* amorphous Al2O3 bearing OH, reconstructed and then loaded with 3.6 HF per square nanometre, recoil ejection of AlF from the surface, kick along the outward normal to the group AlF as a whole with ligands that it shared with its neighbours, which has 5 Al-O and 1 F-Al bonds to the surface and whose Al lies 3.63 Å below the highest atom, 1.11 nm² cell at 0 K: r2SCAN molecular dynamics (remark: not checked against measurements; a learned potential made the glass) estimated outward kinetic energy of the ejected AlF(OH) after a recoil of 24.94 eV 1.22 eV